We ran DFT-PBEsol on V$_{Zn}$-Na$_{Zn}$ in zinc oxide (in the lowest form on its migration path) (remark: the pair may not be bound; a rival form or path lies close; not checked against measurements) and found that its charge-state -3 relaxation volume, Fermi level pinned to the valence band edge is 6.3 Å^3 and its relaxation volume of the defect with charge -3, electron chemical potential at the CBM is 1.5 Å^3.
When gaseous NiI(NH2) (name: amidoiodonickel) is calculated with ωB97M-V//ωB97X-D3(BJ), the Ni(3d) character of the attached electron's orbital at the anion's equilibrium geometry is 85 %, the Ni(4s) character of the attached electron's orbital at the anion's equilibrium geometry is 12 % and the √⟨r²⟩ of the excess-electron orbital at the anion's equilibrium structure is 1.0 angstrom.